DD-RSH-CAM run on C2H6Zn (P21/c, #14), under 2 GPa pressure finished: computed band gap = 6.81 eV
PET-OMat-S+D3(BJ) (machine-learned potential) run on Hf4SnS7Se3 (P3m1), +1.6% uniaxial strain along [11-20] finished: energy relative to the unstrained cell = 2.145 meV/atom, uniaxial stress, positive in tension = 1.882 GPa
PBEsol run on Ir1 La1 Pd1 (Imma, #74), (001)-plane biaxial strain: +1.5% finished: density of states within about 0.2 eV of the Fermi level = 0.642 states/eV per atom, energy relative to the unstrained cell = 4.172 meV/atom, mean in-plane stress, positive in tension = 2.278 GPa
PET-OMAD-S (machine-learned potential) run on Nb1 Si2 Ta3 (Cmcm, #63) finished: formation energy = -0.61 eV/atom
HSE06 run on α-AgGaO2, (0001) biaxial strain, ε_∥ = +2.25%, ε_⊥ = 0 finished: mean distance to the nearest neighbour = 2.048 Å, shortest distance from Ag to its first shell of neighbours = 2.110 Å, longest distance from Ag to its first shell of neighbours = 2.110 Å
r2SCAN run on CsRbMgH4 (Cmcm) finished: volume = 18.6 Å³/atom
HISS run on Co1 Ir2 Rh1 Y2 (C2/m, #12) finished: computed band gap = 0.00 eV
rVV10 run on C6H18AlCl3N2 (Pnma), +2% uniaxial strain along [100] finished: computed band gap = 5.65 eV
PET-OMAD-S (machine-learned potential) run on BeCd4Se5 (I-4) finished: formation energy = -0.60 eV/atom
HSE06 run on Nb1 Ta6 W5 (Immm, #71), (001)-plane biaxial strain: -1% finished: volume = 16.8 Å³/atom
HISS run on Ag4 Sr1 Zn1 (P-6m2, #187), (0001)-plane biaxial strain: +3% finished: computed band gap = 0.00 eV
MACE-MPA-0 (machine-learned potential) run on Hf1 In5 Rh1 (P4/mmm, #123) finished: bulk modulus = 80 GPa